First-principles data

RbVCl3 (P63/mmc)
functional: hybrid DFT (HSE06)
remark: not the ground state
total magnetic moment per atom: 0.60 μB per atom

FeMnPt3Ni4 (Imm2)
functional: BEEF-vdW
total magnetic moment per atom: 1.01 μB per atom

Co5Si (Cmmm)
functional: MS-B86bl
total magnetic moment per atom: 1.19 μB per atom

CrLi8 (I4/mmm), lattice parameters set to CrAu8 values
functional: HSEsol
total magnetic moment per atom: 0.57 μB per atom

Ni2AuAg3 (P4/mmm)
functional: rSCAN
total magnetic moment per atom: 0.11 μB per atom

θ-MnN (I4/mmm), +3% uniaxial strain along [110], other dimensions held
functional: DFT (r2SCAN)
total magnetic moment per atom: 0.00 μB per atom

diiron silicide (P-3m1)
functional: TM
total magnetic moment per atom: 0.67 μB per atom

ZrCoCuZn (F-43m)
functional: DFT (r2SCAN)
total magnetic moment per atom: 0.42 μB per atom